initially bare Mo(100), then modified (added S: 7.6 per nm²), recoil ejection of MoS from the surface, kick along the outward normal to the group MoS as a whole with ligands that it shared with its neighbours, which has 9 Mo-Mo, 3 Mo-S and 4 S-Mo bonds to the surface and whose Mo lies 1.25 Å below the highest atom, 0.79 nm² cell at 0 K, one trajectory after a recoil of 10.25 eV by r2SCAN molecular dynamics => kinetic energy of the MoS centre-of-mass motion normal to the surface after 14.51 fs 8.83 eV, kinetic energy of the MoS centre-of-mass motion normal to the surface after 29.52 fs 6.46 eV, kinetic energy of the MoS centre-of-mass motion normal to the surface after 45.95 fs 4.92 eV, kinetic energy of the MoS centre-of-mass motion normal to the surface after 64.47 fs 3.89 eV, kinetic energy of the MoS centre-of-mass motion normal to the surface after 86.5 fs 2.96 eV, kinetic energy of the MoS centre-of-mass motion normal to the surface after 111.7 fs 2.11 eV